Calculated properties

PBE0-D3(BJ) predicts that the gas-phase reaction SbI3 → SbI2 + I has a Sb-I bond length to the leaving ligand in the reactant of 2.716 Å, a total Wiberg-Mayer bond order to the dissociating ligand of 0.96, a k<sub>rel</sub> (relaxed force constant) of the bond undergoing dissociation of 142 N/m, a Bader fragment charge of the leaving ligand before dissociation of -0.33 e and an electronic dissociation energy to unrelaxed fragments of 235 kJ/mol.